DFT results

According to DD-r2SCAN, a Mo-on-In substitution neighboring an O interstitial in c-indium(III) oxide (lowest formation energy configuration for each q) (remark: the supercell may bias an open shell's anisotropy; not checked against measurements) has a lowest principal value of the force dipole tensor at defect charge q = 0 (positive when it dilates the crystal) of -2.0 eV, an intermediate eigenvalue of the elastic dipole tensor in charge state 0 (positive for lattice expansion) of 2.7 eV and a largest principal value of the elastic dipole tensor in charge state 0 (positive for lattice expansion) of 5.2 eV. At the DFT-r2SCAN level, interstitial Br in rutile SnO2 in P42/mnm (in the lowest form on its migration path) (remark: a rival form or path lies close; not checked against measurements) shows an algebraically smallest eigenvalue of P_ij, the elastic dipole tensor, in the +1 charge state with E_F at the valence-band edge (positive if the crystal expands) of 14.0 eV, an intermediate principal double-force moment of the defect (elastic dipole, positive = expansive), charge +1, Fermi level at the top of the valence band of 30.9 eV and a largest eigenvalue of the defect force-dipole tensor at charge +1, with the Fermi level at the valence band edge (positive when the defect expands the lattice) of 39.5 eV.